{"compound": "Ac2ZnO4", "space_group": "Pnma", "method": "HSE06", "computed E_g^dir [eV]": 3.90, "computed electronic band gap E_g with SOC included [eV]": 3.75, "calculated density [g/cm^3]": 7.37, "energy relative to competing phases [meV per atom]": 12}